When a Ti atom (in Cl3Ti; bonded to 3 Cl, and to 2 N of the surface) of the adsorbed product of the step TiCl4 → TiCl3* + Cl* on bare AlN(10-10) surface (adsorbate coverage of 1.08 per nm²) is calculated with r2SCAN ΔSCF on r2SCAN+rVV10 geometries (remark: not checked against measurements; the product may have lower forms; less sure for a transition metal in a compound), the initial-state contribution to the titanium 2p3/2 chemical shift from titanium with 4 bonded chlorine neighbours in TiCl4 vapour is -1.54 eV.

We ran r2SCAN+rVV10 on single Cr atom on suspended pristine single-layer 1H-MoS2, 4% biaxial tension applied (remark: not checked against measurements; assumes that the spin changes freely) and found that its trans-sheet penetration energy barrier measured from the as-landed position is 1.77 eV.

When the H-transfer step from adsorbed (CH3)3CNH2 to the Co(0001) surface, (CH3)3CNH2* → CH3C(CH2)(CH3)NH2* + H* is calculated with RPBE//rev-vdW-DF2, the transition-state energy relative to the adsorbed reactant is 1.17 eV and the Ea,app (from the gas-phase reactant) is 1.05 eV.

When a Ga atom (bonded to 4 O; 3.99 Å from the defect) at interstitial H (charge -1; as H on metal; nearest metals Zn at 1.7 Å, Ga at 1.9 Å, Ga at 2.8 Å, In at 2.8 Å and Zn at 2.9 Å) in amorphous indium gallium zinc oxide with an atomic ratio of In:Ga:Zn = 1:3:6 is calculated with LAK on r2SCAN geometries (remark: such values missed their lab check; a learned potential made the glass; usually not the lowest form at this charge), the C_Q (e²qQ/h) of ⁷¹Ga is 9.5 MHz.

When an O atom (bonded to 4 Zn; 2.99 Å from the defect) at an O vacancy holding one H (charge -1; as H on metal; the missing O was bonded to 4 Zn; nearest metals Zn at 1.9 Å, Zn at 2.0 Å, Zn at 2.1 Å, Zn at 2.2 Å and Zn at 3.4 Å) in Ga-Zn-O in the amorphous phase (Ga:Zn at. ratio 1:5) is calculated with LAK on r2SCAN geometries (remark: such values missed their lab check; a learned potential made the glass; it may ionize in a larger cell; metals trap two of the electrons, and in HSE06 such forms are almost never as stable as charge +1), the ¹⁷O quadrupolar coupling constant C_Q is 1.93 MHz.

When interstitial H (4.0 Å into the amorphous HfO2 from the electrode's outer plane; nearest its centre are H at 0.0 Å, Hf at 1.9 Å and Hf at 1.9 Å) in a stack of metal-insulator-metal stack of amorphous HfO2 and amorphous SiO2 with TiN(001) electrodes (oxygen excess of 1.7 nm⁻²) is calculated with PBEsol on r2SCAN geometries (remark: atoms' shifts narrowly missed their lab check; one small model of the interface; the stack has a lower, rebuilt form; includes a wider rearrangement of the stack), the defect-induced O 1s BE shift without final-state effects (one atom 2.4 Å from the defect center, higher signed value of the 2 site types there) is 0.29 eV, the change in initial-state O 1s binding energy caused by the defect at one atom 2.5 Å from its centre is 0.03 eV, the change in initial-state O 1s binding energy caused by the defect at one atom 3.0 Å from its centre is -0.12 eV, the change in initial-state Hf 4f binding energy caused by the defect at one atom 3.1 Å from its centre is -0.16 eV, the change in initial-state O 1s binding energy caused by the defect at one atom 3.3 Å from its centre is -0.28 eV and the change in initial-state Hf 4f binding energy caused by the defect at one atom 3.4 Å from its centre is 0.03 eV.

We ran RPBE on rescaled r2SCAN geometries on interstitial P in CoSi2 in Fm-3m (P takes a site of Co and pushes that atom out, under 1 bar each of PH3 and H2, if no compound forms) (remark: not checked against measurements) and found that its base-10 logarithm of the solid solubility of phosphorus at 100 °C in atoms per matrix atom is -14.5, its base-10 logarithm of the solid solubility of phosphorus at 400 °C in atoms per matrix atom is -7.6 and its base-10 logarithm of the solid solubility of phosphorus at 800 °C in atoms per matrix atom is -4.2.

We ran r2SCAN meta-GGA on a Zn atom (bonded to 5 O at 1.93 to 2.40 Å) in amorphous indium gallium zinc oxide with an atomic ratio of In:Ga:Zn = 1:1:4 (quenched, defect-free, sample ID 5) (remark: such values missed their lab check; a learned potential made the glass; the sign means little, as η is near 1) and found that its electric quadrupole interaction constant C_Q(⁶⁷Zn) is 20.7 MHz and its asymmetry parameter of the nuclear quadrupole interaction is 0.96.

When the aqueous oxidation of the Si-Si bond of Si(OH)3-SiH2PH2 (a cluster model of phosphorus-doped silicon) by peracetic acid (reactants plus 3 explicit H2O, etchant conc. 1 M, multistep oxidative route) is calculated with PBE0-D3(BJ)/SMD//B3LYP-D4 (remark: this method missed its lab check; in ωB97M-V/SMD it lies below a neighboring minimum, so is no barrier from that side), the Gibbs free energy of the second transition state (H transfer) relative to the separated reactants at 25 °C is 50.9 kJ mol⁻¹.

When Cr on the La site in hexagonal lanthanum(III) oxide (net magnetization 0 μB (q = +3), 1 μB (q = +2)) is calculated with HSE06 hybrid DFT (remark: the host also self-traps holes; such energies were too low in their lab check), the E_abs for hole photoemission to the valence band from q = +3 (vertical) is 2.14 eV.

We ran r2SCAN meta-GGA on an O vacancy near the o-Hf0.5Zr0.5O2(100)/a-SiO2 interface (orthorhombic Hf0.5Zr0.5O2 side, distance to interface 1 = 1.8 Å) (remark: one site in one model; the same calculation in HSE06 missed its lab check) and found that its E(0/-2) − Ev, orthorhombic Hf0.5Zr0.5O2 is 4.33 eV.

We ran r2SCAN meta-GGA on an In atom (neighbours O at 2.04, 2.07, 2.10, 2.24, 2.30 and 2.62 Å; nearest metal Ga at 2.95 Å; 3.1 Å from the defect) at interstitial H (charge +1; as a hydroxyl; nearest metals Ga at 2.5 Å, In at 2.7 Å, Ga at 2.9 Å, In at 3.1 Å and Zn at 3.1 Å) in melt-quenched amorphous InGaZnO4 (quench rate 3 K/ps) (remark: such values missed their lab check, which had only other elements; a learned potential made the glass) and found that its quadrupole coupling constant C_Q of ¹¹⁵In is 298 MHz and its asymmetry parameter of the nuclear quadrupole interaction is 0.71.

When the etch step (*O)3SiF + HF(g) → (*O)2SiF2 + *OH (HF breaking the Si-O back bond) on a-SiO2 with 4.1 OH/nm² (four-coordinate silicon site, initial bond distances 1.58 Å to fluorine and 1.60, 1.61 and 1.63 Å to oxygen, 1.45 nm² cell) is calculated with ωB97M-V//r2SCAN+rVV10 (remark: not checked against measurements; one patch of a glass that a learned potential made; one site of one small amorphous model; the reference surface relaxed to a lower form; the surface is metastable, as it has a lower form), the binding energy of the reactant on the surface before reaction (negative if bound) is -0.53 eV.

When the reaction AlH3(N(CH3)3)* → AlH3* + N(CH3)3* on Al/Ni-terminated NiAl(110) precovered with 3.0 (EtCp) per nm² (1.64 nm² surface supercell) is calculated with r2SCAN+rVV10//rev-vdW-DF2 (remark: the same calculation in rev-vdW-DF2 missed its lab check on clean surfaces' barriers; the layer rearranges into a higher form than its reference, and a lower one may exist; any barrier to entering the layer is left out; only an estimate, as no saddle converged), the Ea,app (from the gas-phase reactant) is -0.86 eV.

When AlH(iPr-amd) adsorbed on Al/Cu-terminated η2-CuAl(001) (axes b < c < a) (iPr-amd: N,N'-diisopropylacetamidinate) is calculated with rev-vdW-DF2, the closest Al(ads)–Cu(surf) contact is 2.37 Å, the shortest Al(adsorbate)–Al(surface) bond length is 2.89 Å, the closest C(ads)–Al(surf) contact is 2.10 Å, the closest N(ads)–Al(surf) contact is 2.01 Å, the length of the Al–C bond in the adsorbed state is 2.51 Å and the length of the longest C-C bond within the adsorbed species is 1.53 Å.

When Cu on Ga's site in zinc-blende GaSb in F-43m (charge -2) is calculated with r2SCAN meta-GGA (remark: such values missed their lab check, which had only other elements; one k-point can split like atoms by about 0.3 eV), the initial-state Sb 3d core-level binding-energy shift relative to the perfect crystal, averaged over 4 atoms 2.5 Å from the defect center is -0.76 eV and the initial-state Ga 2p core-level binding-energy shift relative to the perfect crystal, averaged over 12 atoms 4.3 Å from the defect center is -0.46 eV.

When the SnH(CH3)3 + AlH3 → SnH2(CH3)2 + AlH2(CH3) TS (ligand exchange, gas phase) (on the S = 0 spin surface) is calculated with ωB97X-D3(BJ), the Al-C distance (forming bond) is 2.08 Å and the Mayer bond order of the incipient Al···C bond is 0.69.

We ran RPBE//rev-vdW-DF2 on HCOOH* dissociation to COOH* + H* on PF3/Rh(111) with 3.0 PF3 species/nm² (1.01 nm² surface supercell) and found that its transition-state energy relative to the adsorbed reactant is 0.58 eV and its reverse activation barrier from the separately adsorbed products is 0.99 eV.

We ran HSE06 hybrid DFT on Fe on B's site in Al7BN8 in Cm (an ordered alloy, with the pure elements as reservoirs) (remark: a hybrid suits this metal reservoir poorly; not checked against measurements) and found that its formation energy (EF = Eg/2) is 0.09 eV, its lowest-formation-energy charge state at midgap is 0.00 e, its defect formation energy at the valence band maximum (q = +1) is -0.06 eV, its defect formation energy at the valence band maximum (q = 0) is 0.09 eV, its defect formation energy at the valence band maximum (q = -1) is 2.88 eV and its defect formation energy at the valence band maximum (q = -3) is 12.66 eV.

When the Ca–Li complex (Ca_Hf–Li_i) in baddeleyite-type hafnium dioxide (charge 0, spin 1/2, about C1 symmetry, nucleus: Li with 4 O at 1.88 to 1.99 Å, 1 Ca at 2.34 Å and 1 Hf at 2.61 Å, part of the defect, 3.93 Å from the atom with the most spin) is calculated with PBEsol on HSE06 geometries (remark: this charge is never the stable one), the isotropic hyperfine constant a(⁷Li) is -0.20 MHz, the lithium-7 axial hyperfine parameter (A∥ − a_iso)/2 is 0.30 MHz, the ⁷Li quadrupolar coupling constant CQ is -0.42 MHz and the net spin within the atom's Voronoi cell is 0.000 electrons.

When the gas-phase dissociative electron attachment e⁻ + Hf(NMe2)3(OAc) → Hf(NMe2)2(OAc)⁻ + NMe2 is calculated with B2GP-PLYP-D3(BJ)//ωB97X-D3(BJ) (remark: not checked against measurements), the thermodynamic threshold energy at 0 K is 3.89 eV.

We ran LAK on r2SCAN geometries on an O atom (bonded to 4 In; 3.61 Å from the defect) at interstitial H (charge -1; as a hydroxyl; nearest metals Ga at 2.5 Å, In at 2.6 Å, Zn at 2.6 Å, Zn at 3.0 Å and In at 3.1 Å) in amorphous indium gallium zinc oxide with an atomic ratio of In:Ga:Zn = 3:2:1 (remark: such values missed their lab check; a learned potential made the glass; it may ionize in a larger cell; metals trap two of the electrons, and in HSE06 such forms are almost never as stable as charge +1; includes a lasting rearrangement of the glass) and found that its ¹⁷O quadrupolar coupling constant C_Q is -1.25 MHz.

When an O atom (bonded to 1 In and 2 Ga; 2.60 Å from the defect) at an O vacancy holding one H (charge -1; as H on metal; the missing O was bonded to 1 In and 3 Ga; nearest metals Ga at 1.4 Å, Ga at 2.0 Å, Ga at 2.3 Å, In at 3.1 Å and Ga at 3.3 Å) in In-Ga-O in the amorphous phase (In:Ga at. ratio 1:2) is calculated with r2SCAN meta-GGA (remark: such values missed their lab check; a learned potential made the glass; metals trap two of the electrons, and in HSE06 such forms are almost never as stable as charge +1), the ¹⁷O quadrupolar coupling constant C_Q is 4.33 MHz and the asymmetry parameter of the nuclear quadrupole interaction is 0.76.

When the Ni interstitial in bixbyite scandium(III) oxide is calculated with r2SCAN with HSE06 band edges (remark: a lower state may be missing; a further charge may be stable), the lowest stable charge state is 0.00 e.

When amorphous indium yttrium oxide (In:Y = 5:1 in atomic ratio) with interstitial hydrogen (mean of the values at the individual sites) is calculated with HISS (remark: a learned potential made the glass; not checked against measurements; some of its traps are shallow in r2SCAN, and may ionise in a larger cell), the ΔE(hydride → OH beside 2 trapped e⁻, q = -1) is -0.27 eV.

We ran HSE06 hybrid DFT on Co on In's site in bixbyite In2O3 in Ia-3 (on the In site with 6 O neighbours at a mean 2.18 Å, net spin 1 μB at charge +1 and 2 μB at charge 0, in a metastable form at charge 0) (remark: a lower electronic state was found) and found that its transition level ε(+/0) measured from the VBM is 1.19 eV and its transition level ε(+/0) measured down from the CBM is 1.41 eV.

When C on N's site next to interstitial H in h-BN in P63/mmc (at the measured lattice, charge -1, spin 1/2, about C3v symmetry, nucleus: N with 3 B at 1.44 to 1.45 Å, 5.16 Å from the atom with the most spin, mean of 3 alike) is calculated with HSE06 hybrid DFT (remark: this charge is never the stable one), the ¹⁴N isotropic hyperfine coupling constant is 1.07 MHz, the ¹⁴N dipolar HFCC A_dip (A∥ = A_iso + 2A_dip) is 0.13 MHz, the quadrupolar coupling constant CQ for nitrogen-14 is -0.12 MHz, the nuclear quadrupole coupling asymmetry η is 0.11, the net spin within the atom's Voronoi cell is 0.004 electrons and the net p-electron spin within the atom's projector augmented-wave sphere is 0.001 electrons.

We ran rev-vdW-DF2 on the reaction Rh(CH2CHCH2)(CO)2* → Rh(CO)2* + CH2CHCH2* on Si-terminated MnP-type RhSi(011) (axes b < a < c) precovered with 20.2 Rh per nm² (1.58 nm² surface supercell) (remark: this method missed its lab check on clean surfaces' barriers; an adsorbed state may be short-lived; it may split as it lands; the surface itself rearranges) and found that its transition-state energy relative to the adsorbed reactant is 0.21 eV.

We ran RPBE//r2SCAN+rVV10 on the ligand transfer F* + Ga(CH3)3 → CH3* + GaF(CH3)2, which hands CH3 to a top Zr atom (originally bonded to 6 F) on ZrF4(100) in the β phase (surface unit cell of 1.54 nm²) (remark: r2SCAN+rVV10 missed its lab check on barriers; a higher saddle may lie on the way; a lower path may exist) and found that its intrinsic barrier from the adsorbed state is 0.14 eV, its saddle-point energy relative to the separated reactants is 0.53 eV and its backward barrier from the adsorbed product state is 0.10 eV.

When (100) cleavage with Al replacing Fe atoms at the fracture plane in cubic elemental iron in Im-3m (Al coverage 3.22 atoms nm⁻² or 1 per 4 primitive 1×1 cells, no net cell charge, cleavage through a 1.39 Å interlayer gap, Al on the relaxed free surface after separation) is calculated with DFT (PBEsol), the Bader charge on Al is 0.98 e, the nearest Al–Fe separation is 2.481 Å, the height of aluminum relative to the outermost substrate atom is 0.15 Å and the Al magnetic moment is 0.06 μ_B.

When the etch step *OH + *OH → *O + H2O(g) (H2O forming from OH and a neighbouring OH; once the site has reacted with 2 HBr) on anatase TiO2 (101) surface without adsorbates (1.16 nm² supercell) is calculated with HSE06-D3(BJ)//r2SCAN+rVV10 (remark: not checked against measurements; the initial surface may have a lower form), the activation energy is 0.93 eV and the backward barrier from the surface-bound products is 0.41 eV.

We ran PBE0-D3(BJ)//ωB97X-D3(BJ) on the gas-phase protolysis GeCl4 + (CH3)2NNH2 → GeCl3NHN(CH3)2 + HCl (remark: the same calculation in ωB97M-V missed its lab check on activation energies) and found that its ΔH‡ (298 K, singlet path, vs. separated reactants) is 49.2 kJ mol⁻¹.